PBEsol on HSE06 geometries predicts that an Ir-on-Si substitution in α-quartz SiO$_{2}$ (charge -2, spin 1/2, about C1 symmetry, nucleus: Ir with 4 O at 1.98 to 2.05 Å, part of the defect and with the most spin) (remark: transition-metal guests' couplings missed their lab check; much of the isotropic part may be the PAW potential's error; the PAW potential made test molecules' isotropic parts too large; the orbital term is left out, and may be large; the isotropic part lacks core polarization) has an isotropic ¹⁹³Ir hyperfine coupling a of -40.1 MHz.